low-density amorphous InGaZnO4 (5.53 g/cm³), O atom (neighbours Zn at 1.82 Å (which has 3 O), Zn at 1.90 Å (4 O), In at 2.14 Å (5 O)), pristine structure from quench run 2, 1 eV line broadening, absolute energy scale set by the measured peak of ZnO; r2SCAN with a full core hole (remark: not checked against measurements; a learned potential made the glass); σ_peak (O K-edge absorption, 1st of 3 peaks): 1.21 Mb; oxygen K-edge photoabsorption cross section at peak 2 of 3: 0.69 Mb; O K-edge XAS peak height (absolute cross section, 3rd of 3 peaks): 0.63 Mb